Computed values

Formula  Symmetry  Theory  Density [g/cm³]
Ba2MgMoN4  No. 152  PBEsol  5.20